First-principles data

Task: estimate the DFT (r2SCAN) result for a hexagonal La5 Si3(0001) slab (#193).
Answer: WF 2.14 eV

Q: What does DFT (r2SCAN) give for an orthorhombic N1 Ti4(110) slab (#65)?
A: The WF is 3.88 eV.

Q: What does DFT (r2SCAN) give for a trigonal Al2 Si2 Y1(0001) slab (#164)?
A: The WF is 4.20 eV.

Task: estimate the DFT (r2SCAN) result for a tetragonal Au1 N1 Np1(103) slab (#129).
Answer: WF 3.93 eV